Crystal  Symmetry  Case  Theory  Result
Ca2RhNi3Sb4  C222  Pd substitutional on Ni (4-fold site), substitution level 1/9  OFR2  electronic density of states near the Fermi level (within about 0.4 eV) 0.580 states/eV per atom
Ti4InBiN2  P-6m2  (11-20) surface, 6.4 Å film  HSE06  electronic density of states near the Fermi level (within about 0.2 eV) 0.417 states/eV per atom
(11-20) CaMg2AsSb surface  P3m1  d_slab = 9.0 Å  MS-PBEl  E_vac − E_VBM 4.35 eV
Sr2CaZn3Sn4  P-4m2  neutral Sr vacancy, 30-atom cell, from the pure elements  MACE-MPA-0 (machine-learned potential)  formation energy E_f 2.64 eV
Zr10AlSnSb4  C2  neutral Sb self-interstitial, calculated in a cell of 32 atoms  r2SCAN  maximum host-atom displacement 1.232 Å
Sc4AlInN6  Cmmm  -  MS2  CBM effective mass 0.30 mₑ
(10-10) Ti5Co7 surface  P-3m1  d_slab = 12.4 Å  PBEsol  magnetic moment per atom 0.15 Bohr magnetons per atom
(100) Ge11C surface  C2  d_slab = 12.2 Å  r2SCAN  mean NN distance 2.307 Å; separation of the film's two opposite outermost atomic planes 10.63 Å; min. internuclear distance 1.999 Å